Task: estimate the HSE result for a (100)-oriented slab of Zn₅Au₂Co (about 8 Å thick (on the ordered crystal's own axes), with Pt for the outermost Au).
Answer: calculated band gap 0.00 eV

Task: estimate the r²SCAN result for a neutral Y vacancy in Y3O (P6322) (24-atom cell).
Answer: mean outward shift of the defect site's first shell of neighbours 0.267 Å and largest shift of a host atom 0.272 Å

Task: estimate the r²SCAN result for Hf substituting for Sc in ScNi2Ag (P4/mmm) (1 in 8).
Answer: lattice constant a 3.996 Å, lattice constant c 3.550 Å, mean distance from the doped site to its 12 nearest neighbours 2.713 Å and change in volume per atom 0.460 %

Q: What does LDA give for the point defect Si(As) (site 2 of 4) in Ga₈N₃As₄Sb (P3m1) (25% Si)?
A: The density of states within about 0.4 eV of the Fermi level is 0.171 states/eV per atom.

Task: estimate the r²SCAN result for the (100) surface of MnFeHfSi2 (I-4m2) (7.4 Å film) (remark: doubtful).
Answer: work function 4.56 eV

Task: estimate the HSE result for a (010)-oriented surface of ordered In₀.₅Al₀.₅As₀.₂₅Sb₀.₇₅ (P1) (4.4 Å film).
Answer: surface energy 0.42 J/m2

Q: What does r2SCAN+rVV10 give for the point defect S(As)⁰ in nickel arsenic sulfide (P2₁3) (24-atom cell)?
A: The density of states within about 0.4 eV of the Fermi level is 0.516 states/eV per atom.

Task: estimate the GGA-PBEsol result for a (10-10)-oriented surface of kotulskite (palladium monotelluride) (7.2 Å film).
Answer: work function 4.74 eV